Computed values

interstitial H in a stack of amorphous HfO2 and amorphous SiO2 between TiN(001) electrodes with 1.7 more O per nm² (1.0 Å from the electrode's outer plane at interface 1 (with the amorphous HfO2), 8.6×10¹³ per cm²) was studied in HSE (remark: one site in one model; only its sign was checked against measurements), where its shift of the electron barrier (positive if the effective work function rises) equals -0.07 eV.
A H substitutional on O in beta-Ga2O3 (C2/m, #12) (threefold-coordinated O site with two tetrahedral Ga neighbors, +1 charge state, free-carrier scattering neglected, defect concentration 1×10²⁰ cm⁻³, lattice parameters b < c < a) was studied in r2SCAN + T-matrix and Boltzmann transport (remark: this method missed its lab check on dopants that give free carriers; the defect's scattering is probably a little low), where its lattice thermal conductivity at 300 K (along a) equals 13.0 W/(m K), its lattice thermal conductivity at 300 K (along b) equals 20.8 W/(m K) and its lattice thermal conductivity at 300 K (perpendicular to a and b) equals 17.0 W/(m K).
Within r²SCAN, a free-standing 0.98 nm diameter [110] nanowire of TiN (Fm-3m) (24 atoms per repeat, as Ti12N12) (remark: not checked against measurements; magnetic here, unlike the bulk, perhaps spuriously) is found to have an excess energy over the bulk crystal (0 K) of 0.680 eV/atom and an excess energy per nominal surface area (0 K) of 2.83 J/m².
gaseous c-C4H3F5⁻ (doublet, much stretched, anion of: 1,1,2,2,3-pentafluorocyclobutane) was studied in ωB97X-D3(BJ) (remark: the ion is at best metastable), where its shortest C-F distance equals 1.359 Å, its shortest C-C distance equals 1.466 Å and its shortest C-H distance equals 1.075 Å.
Within r2SCAN-D4//ωB97X-D3(BJ), the reactant complex of the gas-phase protolysis Ni(acac)2 + N2H4 → Ni(NH2NH)(acac) + Hacac (triplet; Hacac: acetylacetone (enol), acac: acetylacetonate) (remark: not checked against measurements; a ground state's spin is unsure) is found to have an enthalpy at 298 K relative to the separated reactants of -88.4 kJ/mol.
An In atom (bonded to 6 O; 2.03 Å from the defect) at an O vacancy (charge +2; the missing O was bonded to 3 In and 1 Ga; nearest metals In at 2.0 Å, Ga at 2.2 Å, In at 2.4 Å, In at 2.8 Å and Zn at 3.5 Å) in amorphous InGaZnO4 of low density (4.75 g/cm³) was studied in r²SCAN (remark: such values missed their lab check, which had only other elements; a learned potential made the glass), where its quadrupole coupling C_Q of ¹¹⁵In equals 319 MHz and its field-gradient asymmetry η equals 0.18.
Within scalar-relativistic r2SCAN, a pair of neutral Si and Ga atoms in vacuum (lowest-energy state found, separate α and β spatial orbitals) is found to have a net number of unpaired spins (0.2 Å apart) of 1, a net number of unpaired spins (0.25 Å apart) of 1, a net number of unpaired spins (0.3 Å apart) of 1, a net number of unpaired spins (0.35 Å apart) of 1, a net number of unpaired spins (0.4 Å apart) of 1 and a net number of unpaired spins (0.45 Å apart) of 1.
Within r²SCAN, the B-O pair (interstitial B and interstitial O) in Cu (Fm-3m) (108-site supercell) (remark: not checked against measurements; the lone B has another site of nearly the same energy; only an order of magnitude, with no vibrational entropy) is found to have a log10 of the equilibrium pairing constant (the pairs' concentration over the product of the lone atoms', all per host atom, in dilute solution at 100 °C) of 3.8 and a log10 of the equilibrium pairing constant (the pairs' concentration over the product of the lone atoms', all per host atom, in dilute solution at 400 °C) of 2.6.
Within r2SCAN+rVV10, wurtzite ZnS with Ca on 16.7% of the cation sites (stress-free, one quasi-random Zn40Ca8S48 cell, single domain) (remark: not checked against measurements; uncertain, as one strain is very soft) is found to have a piezoelectric constant d31 of -8.2 pm/V and a piezoelectric constant d15 of -8.2 pm/V.
Within PBEsol (partly with r2SCAN force constants) + T-matrix and Boltzmann transport, a vacancy on Mg's site in MgO (Fm-3m) (charge -2, no free-carrier scattering, 1e20 defects/cm³) (remark: the same calculation in r2SCAN missed its lab check on dopants that give free carriers; the defect's scattering is probably a little low; the change in the bonds probably reaches beyond the atoms calculated; a lower structure may have been missed; this charge state may not be the stable one) is found to have a lattice thermal conductivity at 200 K of 61.9 W/(m K), a lattice thermal conductivity at 400 K of 31.8 W/(m K) and a lattice thermal conductivity at 600 K of 21.1 W/(m K).
the reaction Ti(C6H6)* → Ti* + C6H6* on Si-terminated C54-TiSi2(111) was studied in r2SCAN+rVV10//rev-vdW-DF2 (remark: this method puts whole depositions too far uphill), where its reaction energy (each species adsorbed separately) equals 1.49 eV.
An ordered alloy with Sc on 1 of 6 Al sites in AlN (P63mc) (wurtzite structure, neutral Al5ScN6 cell of symmetry P31m, in tension along [0001], other stresses relaxed) was studied in r²SCAN, where its transverse strain (along [2-1-10], at 1% tensile strain) equals -0.2 %, its transverse strain (along [2-1-10], at 2.5% tensile strain) equals -0.6 %, its transverse strain (along [2-1-10], at 5% tensile strain) equals -1.0 %, its transverse strain (along [2-1-10], at 7.5% tensile strain) equals -1.4 %, its transverse strain (along [2-1-10], at 10% tensile strain) equals -1.7 % and its transverse strain (along [2-1-10], at 12.5% tensile strain) equals -2.0 %.
Within PBE0-D3(BJ)//ωB97X-D3(BJ), the homogeneous gas reaction in which WOCl4 and Al(C2H5)3 swap ligands to yield WO(C2H5)Cl3 and Al(C2H5)2Cl (remark: not checked against measurements) is found to have a reaction enthalpy at 298 K of -85.3 kJ/mol.
anatase TiO2 with 2 Te for Ti in 8 formula units (one quasi-random cell, stress-free, space group P-1, the ideal anatase cell's axes a ≤ b) was studied in GGA-PBEsol (remark: not checked against measurements), where its lattice constant a equals 3.779 Å, its lattice constant b equals 3.868 Å, its lattice constant c equals 10.735 Å, its volume per formula unit equals 38.82 Å³ and its largest deviation of a cell angle from 90° equals 6.4 degrees.
Within LAK on r2SCAN geometries, an O atom (neighbours Zn at 1.84 Å (which has 4 O), Zn at 1.84 Å (4 O), In at 2.11 Å (4 O); H at 2.26 Å; 2.26 Å from the defect) at an O vacancy holding one H (charge -1; as H on metal; the missing O was bonded to 1 In and 3 Zn; nearest metals In at 1.4 Å, Zn at 1.8 Å, Zn at 2.1 Å, Zn at 2.7 Å and Zn at 3.3 Å) in a-In-Zn-O (cation ratio In:Zn = 1:3) (remark: such values missed their lab check; a learned potential made the glass; it may ionize in a larger cell; metals trap two of the electrons, and in HSE06 such forms are almost never as stable as charge +1) is found to have a quadrupole coupling C_Q of ¹⁷O of 5.60 MHz and a field-gradient asymmetry η of 0.23.
Within r²SCAN, monoclinic (P21/c) HfO2 with Sr on 6.25% of the cation sites and compensating vacancies on 3.12% of the O sites (clamped to the polar phase's (001) plane at 0% biaxial strain, in its own lowest orientation, one quasi-random Hf30Sr2O62 cell) (remark: not checked against measurements) is found to have a shortest edge of the pseudocubic cell of 5.036 Å, a middle edge of the pseudocubic cell of 5.274 Å and a longest edge of the pseudocubic cell of 5.321 Å.
Within ωB97M-V/SMD//B3LYP-D4, Zr–O bond cleavage in Zr(OH)3-OZr(OH)3 (ZrO2 cluster model) by HO2⁻ in aqueous solution with the anion's O–O bond left intact (extra explicit waters: 3, etchant: 1 M, path: new group binds to the metal first) (remark: this method missed its lab check; includes the metal's uptake of water; the metal may hold too few waters; forms with a further bridge, which can be much lower, were left out) is found to have a Gibbs energy of the reactant complex relative to the separated reactants (25 °C) of -69.5 kJ/mol, a Gibbs energy of the first intermediate relative to the separated reactants (with the bond whole and a new group other than water on the metal, 25 °C) of -84.4 kJ/mol, a Gibbs energy of the second transition state relative to the separated reactants (H transfer, 25 °C) of -81.2 kJ/mol, a Gibbs energy of the second intermediate relative to the separated reactants (with the bond whole and a new group other than water on the metal, 25 °C) of -98.7 kJ/mol, a Gibbs energy of the third transition state relative to the separated reactants (Zr-O forms and H transfer, 25 °C) of -79.6 kJ/mol and a Gibbs energy of the third intermediate relative to the separated reactants (with the bond whole and a new group other than water on the metal, 25 °C) of -112.4 kJ/mol.
gaseous GeH(SiH3) (name: hydrido(silyl)germanium) was studied in ωB97M-V//ωB97X-D3(BJ), where its Ge 4p share of the extra electron's orbital in the relaxed anion equals 92 %, its H 1s share of the extra electron's orbital in the relaxed anion equals 5 % and its root-mean-square radius of the extra electron's orbital in the relaxed anion equals 2.0 Å.
Within r2SCAN-D4//ωB97X-D3(BJ), the gas-phase dissociative ionization e⁻ + SbHMe → SbMe + H⁺ + 2 e⁻ (remark: not checked against measurements) is found to have a thermochemical threshold energy at 0 K of 16.20 eV.
Within r²SCAN, a Zr monovacancy in monoclinic ZrO2 (P21/c, #14) (spin-polarized, total moment 1 μB at charge state -1 and 0 μB at charge state -2, not the lowest-energy structure but a metastable one at charge state -1) (remark: one charge is never the lowest (negative U); this method missed its lab check) is found to have a transition level above valence band (-1/-2) of 1.25 eV and a transition level below conduction band (-1/-2) of 2.90 eV.
the gas-phase dissociation P(OMe)3⁺ → P(OMe)2 + OCH3⁺ (rearranged) was studied in ωB97M-V//ωB97X-D3(BJ) (remark: not checked against measurements), where its dissociation energy at 0 K equals 2.96 eV.
Within rev-vdW-DF2, substitutional Br on the Ta site 3.7 Å below the N-terminated ε-TaN(10-11) surface (off-site relaxation of Br) (remark: metastable, as a structure with a displaced host atom lies over 1 eV lower) is found to have a height of Br above the clean surface's top atoms of -4.15 Å, a displacement of Br from the lattice site of 1.25 Å, a distance from Br to the nearest N of 2.35 Å, a distance from Br to the nearest Ta of 2.40 Å, a Bader charge of Br of -0.23 e and a largest displacement of a host atom of 0.42 Å.
Tricarbonyl(2,3-dimethylbutadiene)ruthenium adsorbed on Si(100)-(2×1), with one Cl on each dimer atom (1.18 nm² cell) was studied in HSE06-D3(BJ)//r2SCAN+rVV10 (remark: not checked against measurements), where its molecular adsorption energy (negative if bound) equals -0.56 eV.
Within r2SCAN+rVV10 on r2SCAN geometries, interstitial Sn in amorphous SiO2 (defect charge +1, E_F at mid-gap, mean over cells (lowest-energy site in each)) (remark: not checked against measurements; a learned potential made the glass) is found to have a solution energy (against bulk Sn) of 1.93 eV and a solution energy (against a free Sn atom) of -1.45 eV.
Within ωB97M-V//ωB97X-D3(BJ), the gas-phase dissociation WOCl4(OMe2)⁻ → WOCl4⁻ + Me2O (remark: not checked against measurements) is found to have a dissociation energy at 0 K of 0.42 eV.
Within scalar-relativistic r2SCAN, a pair of neutral Sn and Cs atoms in vacuum (for the lowest state found, signed by the polarity of the cesium end) is found to have a dipole moment (0.35 Å apart) of 0.58 D, a dipole moment (0.4 Å apart) of 2.54 D, a dipole moment (0.45 Å apart) of 0.64 D, a dipole moment (0.5 Å apart) of 0.02 D, a dipole moment (0.6 Å apart) of 0.16 D and a dipole moment (0.7 Å apart) of 0.91 D.
Within RPBE on rescaled r2SCAN geometries, an extra O atom in amorphous TiSi (mean over cells, without zero-point energy) (remark: not checked against measurements; for H in metallic glasses such barriers are mostly above the measured ones; a learned potential made the glass) is found to have an activation energy of permeation (per atom, from triplet O2 gas) of -1.52 eV.
Within r2SCAN-D4/SMD//B3LYP-D4, the aqueous cleavage of the Si-O bond of Si(OSiH3)2(OH)-OSiH3 (a cluster model of SiO2) by NH2OH (by its O) (3 further explicit waters, etchant at 1 mol/L, associative path) (remark: this method missed its lab check; the change with temperature is unreliable) is found to have a log10 of the Eyring rate per bond in s⁻¹ (80 °C, 1 mol/L of etchant) of -1.2.
adsorbed cyclo[CH2CH2CH2CHCH] on the Si-terminated PtSi(011) surface (axes b < a < c) was studied in rev-vdW-DF2 (remark: this method missed its lab check on binding energies), where its harmonic free energy of adsorption at 10 Pa (200 °C) equals -0.44 eV, its harmonic free energy of adsorption at 10 Pa (300 °C) equals -0.15 eV and its harmonic free energy of adsorption at 10 Pa (400 °C) equals 0.13 eV.
Within HSE06 on r2SCAN+rVV10 geometries, polar orthorhombic (Pca21) HfO2 with Te on 12.5% of the cation sites (zero external stress, single Hf28Te4O64 SQS cell, lowest-lying free (unconstrained) switching path found, 32-f.u. cell) is found to have a calculated band gap (at the transition state) of 4.32 eV.
Within HSE, the (011) twin boundary in monoclinic HfO2 (remark: not checked against measurements; may depend on the cell's size) is found to have a grain boundary energy of 0.755 J/m².
Within r²SCAN, a Zn atom (bonded to 4 O and 1 H; to 4 O without the defect; 1.68 Å from the defect) at interstitial H (charge -1; as H on metal; nearest metals Ga at 1.7 Å, Zn at 1.7 Å, In at 3.0 Å, Ga at 3.0 Å and In at 3.2 Å) in amorphous In-Ga-Zn oxide (In:Ga:Zn = 2:2:1) (remark: such values missed their lab check; a learned potential made the glass; usually not the lowest form at this charge; includes a lasting rearrangement of the glass; the sign means little, as η is near 1) is found to have a quadrupole coupling C_Q of ⁶⁷Zn of -15.6 MHz and a field-gradient asymmetry η of 0.94.